Task: estimate the PBEsol result for Na2LiTe3 (Cmcm).
Answer: lattice parameter along the a axis 14.08 Å, unit cell dimension b 8.159 Å, unit-cell edge length c 6.104 Å, theoretical density 4.127 g/cc, avg. NN distance r_NN 3.046 Å and closest atom–atom distance 2.977 Å

Q: What does LDA give for Li2IrReO6(11-20) (R-3) (thickness t = 5.1 Å)?
A: The EA is 4.94 eV.

Q: What does PBE give for ruthenium-site silver in LaRu2P2 (I4/mmm) (25% Ag-doped)?
A: The near-Fermi-level density of states (DOS, window half-width ≈ 0.4 eV) is 0.690 states/eV per atom.

When bulk Fe (Im-3m) is measured, the band gap is 0 eV (a metal, no gap).
Task: estimate the PBE result for bcc Fe(111) (thickness t = 4.0 Å).
Answer: computed energy band gap 0.00 eV